| formula | system | method | C<sub>Q</sub>(⁶⁹Ga) [MHz] | net unpaired spin inside the atomic Voronoi polyhedron [electrons] |
|---|---|---|---|---|
| GaN | platinum in an interstitial position (Pt<sub>i</sub>), charge +1, spin 1/2, about C1 symmetry, nucleus: Ga with 4 N at 1.90 to 1.95 Å, 3.63 Å from the atom with the most spin | PBEsol on HSE06 geometries | -7.77 | 0.005 |